{"compound": "tin silicide (SnSi2)", "space_group": "No. 156", "system": "Co_Si defect (site 6 of 8), 1 in 32", "method": "r2SCAN+rVV10", "remark": "doubtful", "substitution energy [eV]": 1.45}
{"compound": "aluminum hafnium zirconium carbide (Al4HfZrC5)", "space_group": "No. 160", "system": "Sn_Al defect (site 1 of 4), 1 in 12", "method": "rev-vdW-DF2", "remark": "doubtful: it includes the strain energy of another functional's geometry", "substitution energy [eV]": 2.62}
{"compound": "mercury zinc telluride (Hg2ZnTe3)", "space_group": "No. 8", "system": "Cd_Zn defect, 1 in 5", "method": "SCAN", "remark": "doubtful: it includes the strain energy of another functional's geometry", "substitution energy [eV]": -0.02}
{"compound": "ordered Ga0.5Al0.5N", "space_group": "No. 156", "system": "O_N defect (next to 3 Al and 1 Ga), 1 in 18", "method": "AM05", "remark": "doubtful: it includes the strain energy of another functional's geometry", "substitution energy [eV]": -0.08}
{"compound": "Pd-Li compound Pd3Li", "space_group": "No. 221", "system": "As_Li defect, 1 in 8", "method": "PET-OMat-S (machine-learned potential)", "substitution energy [eV]": 0.12}
{"compound": "PbSnSe2", "space_group": "P1", "system": "Bi substituting for Pb (site 1 of 3), 1 in 6", "method": "GGA-PBE", "remark": "doubtful: it includes the strain energy of another functional's geometry", "substitution energy [eV]": 0.77}
{"compound": "TiNbAlC", "space_group": "P-6m2", "system": "Hg substituting for Al (next to 6 Al and 6 Ti), 1 in 8", "method": "GGA-PBEsol", "substitution energy [eV]": 0.36}
{"compound": "CuAu-type CuInSe2", "system": "Pb_In defect, 1 in 8", "method": "GGA-PBE", "substitution energy [eV]": 0.92}
{"compound": "CdZn3O4", "space_group": "Cm", "system": "Y substituting for Zn (site 5 of 6), 1 in 12", "method": "PET-OMat-S (machine-learned potential)", "substitution energy [eV]": -4.18}
{"compound": "Al6Te2SSe3", "system": "As_Se defect (site 2 of 2) in a sheet, 1 in 9", "method": "GGA-PBEsol", "substitution energy [eV]": 1.84}
{"compound": "palladium selenide (PdSe2)", "space_group": "No. 205", "system": "Te_Se defect, 1 in 16", "method": "DFT-LDA", "remark": "doubtful: it includes the strain energy of another functional's geometry", "substitution energy [eV]": 0.07}
{"compound": "yttrium boride (YB6)", "space_group": "No. 221", "system": "Hf_Y defect, 1 in 8", "method": "GGA-PBEsol", "substitution energy [eV]": 3.60}
{"compound": "Mo2SSe3", "space_group": "P3m1", "system": "I substituting for Se (site 1 of 3), 1 in 12", "method": "r2SCAN+D3(BJ)", "substitution energy [eV]": 1.70}
{"compound": "Ge9Si5", "space_group": "No. 8", "system": "In_Si defect (site 2 of 5), 1 in 15", "method": "GGA-PBE", "remark": "doubtful: it includes the strain energy of another functional's geometry", "substitution energy [eV]": 0.64}
{"compound": "ordered Ge0.5Si0.5O2", "space_group": "No. 65", "system": "N_O defect (next to 2 Ge and 1 Si), 1 in 16", "method": "DFT-LDA", "remark": "doubtful: it includes the strain energy of another functional's geometry", "substitution energy [eV]": 4.14}
{"compound": "rhombohedral CsGeBr3", "space_group": "No. 160", "system": "Bi_Ge defect, 1 in 7", "method": "GGA-PBEsol", "substitution energy [eV]": 0.79}
{"compound": "hexagonal MoTe2", "system": "Br_Te defect, 1 in 16", "method": "rev-vdW-DF2", "substitution energy [eV]": 0.15}
{"compound": "Ti-Mo-Co compound TiMoCo", "space_group": "No. 46", "system": "Pt_Co defect, 1 in 8", "method": "r²SCAN", "remark": "doubtful: it includes the strain energy of another functional's geometry", "substitution energy [eV]": -0.82}
{"compound": "ordered In0.5Al0.5As0.25Sb0.75", "space_group": "No. 6", "system": "Ge_As defect (site 1 of 2), 1 in 4", "method": "PET-OMat-S+D3(BJ) (machine-learned potential)", "substitution energy [eV]": 0.87}
{"compound": "BP", "space_group": "No. 160", "system": "Si_P defect, 1 in 25", "method": "r2SCAN+rVV10", "remark": "doubtful", "substitution energy [eV]": 1.63}
{"compound": "ordered SnS0.5Se1.5", "space_group": "No. 156", "system": "N_S defect, 1 in 4", "method": "PBE+D3(BJ)", "remark": "doubtful", "substitution energy [eV]": 3.17}
{"compound": "Pa", "space_group": "No. 225", "system": "Hf_Pa defect, 1 in 27", "method": "MACE-MPA-0 (machine-learned potential)", "substitution energy [eV]": 0.22}
{"compound": "ordered Ga0.2Al0.8P0.2Sb0.8", "space_group": "No. 160", "system": "Ge_Al defect (site 2 of 4), 1 in 16", "method": "GGA-PBEsol", "substitution energy [eV]": 1.19}
{"compound": "TiSnSSe3", "system": "As substituting for S in a sheet, 1 in 6", "method": "r²SCAN", "remark": "doubtful: it includes the strain energy of another functional's geometry", "substitution energy [eV]": 1.11}